gas-phase dissociative electron attachment e⁻ + AlCl2(SMe) → AlCl2⁻ + SMe / PBE0-D3(BJ)//ωB97X-D3(BJ) (remark: not checked against measurements) / 0 K thermochemical threshold energy: 1.42 eV